* CH3NCH2* on TiSi2(131) (C54 phase, Si/Ti termination, cell with a < b < c): optB88-vdW//rev-vdW-DF2 (remark: the same calculation in rev-vdW-DF2 missed its lab check on binding energies) harmonic Gibbs free energy of adsorption at 10 Pa and 200 °C -0.80 eV, harmonic Gibbs free energy of adsorption at 10 Pa and 300 °C -0.52 eV, harmonic Gibbs free energy of adsorption at 10 Pa and 400 °C -0.24 eV
* CH3CH2NHCH3/Rh(111): optB88-vdW//rev-vdW-DF2 (remark: the same calculation in rev-vdW-DF2 missed its lab check on binding energies) harmonic Gibbs free energy of adsorption at 10 Pa and 200 °C -0.17 eV, harmonic Gibbs free energy of adsorption at 10 Pa and 300 °C 0.10 eV, harmonic Gibbs free energy of adsorption at 10 Pa and 400 °C 0.36 eV
* Al(CH3CH(CH2)CH3)2I* on Al-terminated Al3Ta(110): rev-vdW-DF2 (remark: this method missed its lab check on binding energies; some starts fell apart, so it may be short-lived) harmonic Gibbs free energy of adsorption at 10 Pa and 200 °C -0.19 eV, harmonic Gibbs free energy of adsorption at 10 Pa and 300 °C 0.11 eV, harmonic Gibbs free energy of adsorption at 10 Pa and 400 °C 0.42 eV
* WF5/W(110): RPBE//rev-vdW-DF2 (remark: the same calculation in rev-vdW-DF2 missed its lab check on binding energies) harmonic Gibbs free energy of adsorption at 10 Pa and 200 °C -0.91 eV, harmonic Gibbs free energy of adsorption at 10 Pa and 300 °C -0.60 eV, harmonic Gibbs free energy of adsorption at 10 Pa and 400 °C -0.30 eV
* HF adsorption on Ni-terminated δ-Ni2Si(100), axes ordered b < a < c: rev-vdW-DF2 (remark: this method missed its lab check on binding energies) harmonic Gibbs free energy of adsorption at 10 Pa and 200 °C 0.68 eV, harmonic Gibbs free energy of adsorption at 10 Pa and 300 °C 0.87 eV, harmonic Gibbs free energy of adsorption at 10 Pa and 400 °C 1.07 eV
* Mo(CH2CHCHCH2)3 adsorbed on Mo(110): RPBE//rev-vdW-DF2 (remark: the same calculation in rev-vdW-DF2 missed its lab check on binding energies; some starts fell apart, so it may be short-lived) harmonic Gibbs free energy of adsorption at 10 Pa and 200 °C -1.91 eV, harmonic Gibbs free energy of adsorption at 10 Pa and 300 °C -1.60 eV, harmonic Gibbs free energy of adsorption at 10 Pa and 400 °C -1.30 eV
* SiFI3 adsorbed on Si-terminated t-MoSi2(112): optB88-vdW//rev-vdW-DF2 (remark: the same calculation in rev-vdW-DF2 missed its lab check on binding energies; an adsorbate has partly split) harmonic Gibbs free energy of adsorption at 10 Pa and 200 °C -0.70 eV, harmonic Gibbs free energy of adsorption at 10 Pa and 300 °C -0.45 eV, harmonic Gibbs free energy of adsorption at 10 Pa and 400 °C -0.21 eV
* SiH3N(CH3)2 on Si-terminated Mo5Si3(110): rev-vdW-DF2 (remark: this method missed its lab check on binding energies; some starts fell apart, so it may be short-lived) harmonic Gibbs free energy of adsorption at 10 Pa and 200 °C -0.19 eV, harmonic Gibbs free energy of adsorption at 10 Pa and 300 °C 0.08 eV, harmonic Gibbs free energy of adsorption at 10 Pa and 400 °C 0.34 eV